Task: estimate the PET-OMat-S (machine-learned potential) result for tetragonal Ir3Ni2Cu (P4mm, No. 99).
Answer: bulk modulus B 231 GPa

Q: What does SevenNet-0 (machine-learned potential) give for CrBiO3 (Pm-3m) (remark: not the ground state)?
A: The bulk modulus B is 190 GPa.

Q: What does DFT-PBEsol give for rhombohedral LuInO3 (R3c, No. 161)?
A: The bulk modulus B is 160 GPa.

Task: estimate the PET-MAD-S 1.6+D3(BJ) (machine-learned potential) result for double perovskite Cs2NaInBr6.
Answer: bulk modulus B 20 GPa

Task: estimate the PET-OMat-S (machine-learned potential) result for tetragonal V5OsSi2 (P-4m2, No. 115).
Answer: bulk modulus B 213 GPa

Task: estimate the PET-OMat-S (machine-learned potential) result for monoclinic In5N3As2 (C2, No. 5).
Answer: bulk modulus B 81 GPa

Task: estimate the PET-MAD-S 1.6 (machine-learned potential) result for rhombohedral Al5N3PAs (R3m, No. 160).
Answer: bulk modulus B 130 GPa

Task: estimate the SevenNet-l3i5 (machine-learned potential) result for tetragonal ScTi2Cr3 (P4/mmm, No. 123) (remark: not the ground state).
Answer: bulk modulus B 144 GPa

Q: What does PET-OMat-S (machine-learned potential) give for HfZrNbSe6 (P3m1) (remark: doubtful: it relaxed to a cell whose proportions differ from the given one's by over 8%)?
A: The bulk modulus B is 84 GPa.

Q: What does PET-OMat-S (machine-learned potential) give for cubic ScAuPd4 (F-43m, No. 216)?
A: The bulk modulus B is 139 GPa.

Task: estimate the DFT-r2SCAN result for orthorhombic MnPd2 (Cmcm, No. 63) (remark: not the ground state).
Answer: bulk modulus B 149 GPa

Task: estimate the MACE-MPA-0 (machine-learned potential) result for monoclinic BaCaZnSe3 (Cm, No. 8).
Answer: bulk modulus B 28 GPa

Q: What does DFT-r2SCAN give for tetragonal HfPd (P4/nmm, No. 129)?
A: The bulk modulus B is 144 GPa.

Q: What does AM05 give for wurtzite mercury selenide (P63mc, No. 186)?
A: The bulk modulus B is 52 GPa.
Experimentally, HgSe (zincblende, F-43m) has a bulk modulus of 51.7 GPa.

Q: What does DFT-PBEsol give for tetragonal LuMgSn2 (P4/nmm, No. 129)?
A: The bulk modulus B is 62 GPa.

Q: What does DFT-r2SCAN give for Co2NiGa (P4/mmm) (on the lattice of Pt2NiGa)?
A: The bulk modulus B is 65 GPa.